Simulation summary

Calculations on an O vacancy with added 2 H near the interface of SiO2 on the polar faces of GaN (1.4 Å into the amorphous SiO2 from interface 2, the N face, (000-1), of GaN against SiO2) with DFT (r2SCAN) (remark: one site in one model; includes a wider rearrangement of the stack; the passivant doesn't stay bonded at the defect; a nearby site is lower; a lower state of another sort isn't counted; not checked against measurements) yield a binding energy (positive if bound) relative to 2 separate atoms of interstitial H 3.9 Å into the amorphous SiO2 (Fermi level at the VBM of GaN) of -3.64 eV.